two-atom system of uncharged Cl and Ca in free space, lowest electronic state found, positive if the Ca end is positive
functional: scalar-relativistic r2SCAN
electric dipole moment μ(r = 0.15 Å): -0.48 D
electric dipole moment μ(r = 0.2 Å): -1.66 D
electric dipole moment μ(r = 0.25 Å): 0.28 D
electric dipole moment μ(r = 0.3 Å): 0.17 D
electric dipole moment μ(r = 0.35 Å): -0.92 D
electric dipole moment μ(r = 0.4 Å): 5.19 D

gaseous Ni(dmamp)2, name: bis(1-dimethylamino-2-methyl-2-propoxo)nickel
functional: ωB97M-V without VV10//ωB97X-D3(BJ)
permanent electric dipole moment: 0.37 D

gaseous Sr(OH)2
functional: PBE0-D3(BJ)
total dipole moment: 3.21 D
highest occupied molecular orbital eigenvalue, ε$_{HOMO}$: -6.85 eV
computed ε$_{LUMO}$ − ε$_{HOMO}$: 5.63 eV
E$_{ZPE}$: 63.9 kJ mol⁻¹
S°(298 K): 300 J/(mol K)
harmonic wavenumber of the most intense infrared absorption: 505 cm⁻¹

gaseous SnH3(CF3), name: trihydrido(trifluoromethyl)tin
functional: ωB97M-V without VV10//ωB97X-D3(BJ)
permanent electric dipole moment: 2.55 D

gaseous PI2, name: phosphorus diiodide
functional: ωB97M-V without VV10//ωB97X-D3(BJ)
permanent electric dipole moment: 0.11 D

gaseous Mo(NtBu)2H2
functional: PBE0-D3(BJ)
total dipole moment: 2.25 D
highest occupied molecular orbital eigenvalue, ε$_{HOMO}$: -7.16 eV
computed ε$_{LUMO}$ − ε$_{HOMO}$: 5.13 eV
E$_{ZPE}$: 702.0 kJ mol⁻¹
S°(298 K): 506 J/(mol K)
harmonic wavenumber of the most intense infrared absorption: 1273 cm⁻¹

two-atom system of uncharged Mg and Xe in free space, lowest electronic state found, positive if the Xe end is positive
functional: scalar-relativistic r2SCAN
electric dipole moment μ(r = 3 Å): 2.42 D
electric dipole moment μ(r = 3.25 Å): 1.67 D
electric dipole moment μ(r = 3.5 Å): 1.10 D
electric dipole moment μ(r = 3.75 Å): 0.70 D
electric dipole moment μ(r = 4 Å): 0.43 D

two-atom system of uncharged Be and Rb in free space, lowest electronic state found, positive if the Rb end is positive
functional: scalar-relativistic r2SCAN
electric dipole moment μ(r = 2.4 Å): 7.54 D
electric dipole moment μ(r = 2.6 Å): 7.94 D
electric dipole moment μ(r = 2.8 Å): 3.12 D
electric dipole moment μ(r = 3 Å): 3.52 D

gaseous W(PF3)2, name: bis(trifluorophosphine)tungsten
functional: ωB97M-V without VV10//ωB97X-D3(BJ)
permanent electric dipole moment: 5.60 D

gaseous Zr(OH)
functional: PBE0-D3(BJ)
total dipole moment: 0.78 D
highest occupied molecular orbital eigenvalue, ε$_{HOMO}$: -4.34 eV
computed ε$_{LUMO}$ − ε$_{HOMO}$: 2.61 eV
E$_{ZPE}$: 31.2 kJ mol⁻¹
S°(298 K): 253 J/(mol K)
harmonic wavenumber of the most intense infrared absorption: 3993 cm⁻¹

gaseous Mo(CH3O)(OH)Cl3
functional: ωB97X-D3(BJ)
magnitude of the dipole moment: 4.31 D

gaseous MoO2FCl, name: chlorofluorodioxomolybdenum
functional: ωB97M-V without VV10//ωB97X-D3(BJ)
permanent electric dipole moment: 0.98 D